Computed values

| Formula | Symmetry | System | Theory | Remark | Result |
|---|---|---|---|---|---|
| tetragonal Ni$_2$B (nickel boride) | I4/mcm | -2.4% uniaxial strain parallel to [001] | TPSS | - | N(E) within ~0.2 eV of E$_F$ 0.634 states/eV per atom |
| rhombohedral In$_3$B$_2$P$_2$Sb$_3$ | R3m | - | optB88-vdW | - | N(E) within ~0.2 eV of E$_F$ 0.197 states/eV per atom |
| MgRhAl | P-62m | - | optB88-vdW | - | N(E) within ~0.2 eV of E$_F$ 0.357 states/eV per atom |
| tetragonal intermetallic HfTaNb | I4mm | - | LDA (VWN) | - | N(E) within ~0.2 eV of E$_F$ 1.382 states/eV per atom; Fermi-surface average of v$_F$ 3.608 10⁵ m/s |
| tetragonal intermetallic Ti$_3$MoAl$_2$ | P4/mmm | - | BLYP+SOC | - | N(E) within ~0.2 eV of E$_F$ 0.644 states/eV per atom |
| InZnAs2 | P2/m | on the lattice of InAuAs2 | optB88-vdW | - | N(E) within ~0.2 eV of E$_F$ 0.486 states/eV per atom; Fermi-surface average of v$_F$ 6.561 10⁵ m/s |
| orthorhombic intermetallic CaRhNi | Imma | - | vdW-DF-cx | - | N(E) within ~0.2 eV of E$_F$ 0.764 states/eV per atom |
| tetragonal intermetallic BaAu$_2$Ga$_2$ | I4/mmm | - | HSE06 | - | N(E) within ~0.2 eV of E$_F$ 0.467 states/eV per atom |
| tetragonal intermetallic NbRh$_2$Pd | P4/mmm | - | r2SCAN | - | N(E) within ~0.2 eV of E$_F$ 0.742 states/eV per atom; Fermi-surface average of v$_F$ 3.492 10⁵ m/s; ħω_p (directional average) 4.775 eV; free-carrier plasma energy in the ab plane 4.864 eV; c-axis unscreened plasma energy 4.591 eV; product of resistivity and electron mean free path, averaged over directions 9.914 10⁻¹⁶ Ω m² |
| CsCl-type TiRh | - | - | optPBE-vdW | - | N(E) within ~0.2 eV of E$_F$ 1.481 states/eV per atom; Fermi-surface average of v$_F$ 3.355 10⁵ m/s |
| NbRu2Al | Fm-3m | -0.8% uniaxial strain along [001] | rMS-RPBEl | - | N(E) within ~0.2 eV of E$_F$ 0.054 states/eV per atom; ΔE vs. the undeformed cell 1.127 meV/atom; σ (uniaxial, tension positive) -2.900 GPa |
| tetragonal intermetallic Ba$_3$Sr | P4/mmm | - | PBEsol | doubtful: the average over energy may be far from the value at the Fermi level itself, and can even change the other way | N(E) within ~0.2 eV of E$_F$ 1.240 states/eV per atom |